Simulation summary

MS1 predicts that Hf substituting for Zr in Mg2ZrRh4Ge (space group P4/mmm) (1 in 4) has a density of states within about 0.4 eV of the Fermi level of 0.270 states/eV per atom.